{"formula": "SnMoGe2", "sg": "#26", "case": "using the SnPbGe2 cell parameters", "xc": "PET-OMat-S (machine-learned potential)", "lowest optical phonon at the zone centre (negative if imaginary) [cm⁻¹]": 40.55}
{"formula": "Cs4Sr4AsPBi2", "sg": "I4mm", "xc": "r²SCAN", "lowest optical phonon at the zone centre (negative if imaginary) [cm⁻¹]": 19.77}
{"formula": "ordered Ca0.25Sr0.75S", "sg": "#123", "case": "(100)-plane biaxial strain: +1.5%", "xc": "PBEsol", "lowest optical phonon at the zone centre (negative if imaginary) [cm⁻¹]": 61.84, "mean electronic relative permittivity": 4.889, "long-wavelength refractive index (mean over directions)": 2.211}
{"formula": "HfCoNiSi3", "sg": "#160", "case": "under 2 GPa pressure", "xc": "PBEsol", "lowest optical phonon at the zone centre (negative if imaginary) [cm⁻¹]": 114.2}
{"formula": "Cd2Sn2As2BiSb", "sg": "#5", "case": "under 0.5 GPa pressure", "xc": "PBEsol", "lowest optical phonon at the zone centre (negative if imaginary) [cm⁻¹]": 28.04}
{"formula": "SiSTe", "sg": "R-3m", "case": "+0.75% biaxial strain in the (0001) plane", "xc": "HSE06+D3(BJ)", "lowest optical phonon at the zone centre (negative if imaginary) [cm⁻¹]": 30.98}
{"formula": "NbNiPt", "sg": "#15", "case": "+4.5% (001) biaxial strain, out-of-plane dimension fixed", "xc": "PBEsol", "lowest optical phonon at the zone centre (negative if imaginary) [cm⁻¹]": 77.24}
{"formula": "Sc2SnSb", "sg": "R-3m", "case": "on the lattice of Sc2SnAs", "xc": "SevenNet-0 (machine-learned potential)", "lowest optical phonon at the zone centre (negative if imaginary) [cm⁻¹]": 116.9}